First-principles data

Within DFT-r2SCAN, tetragonal Li₂CuGa (P4/nmm, No. 129) is found to have a calculated band-gap energy of 0.00 eV.
Within DFT-HSE06, tetragonal CsInI₂ (P4/nmm, No. 129) is found to have a calculated band-gap energy of 2.11 eV.
hexagonal NaBaSbO₃ (P6₃, No. 173) was studied in DFT-PBE, where its calculated band-gap energy equals 2.81 eV.
triclinic Hg₂PtI₆ (P1̄, No. 2) was studied in DFT-HSE06, where its calculated band-gap energy equals 1.87 eV.